Simulation summary

A neutral W monovacancy (V_W) (site 1 of 2) in W4Mo3 (space group #12) (28-atom simulation cell) was studied in DFT (r2SCAN), where its density of states N(E) averaged over approximately EF ± 0.4 eV equals 0.535 states/eV per atom.
A substitutional P impurity at the Ge site (P_Ge) (site 7 of 7) in ordered Ge3.5Si2.5C (space group #160) (doped with 4.76% phosphorus) was studied in HISS, where its density of states N(E) averaged over approximately EF ± 0.4 eV equals 0.077 states/eV per atom.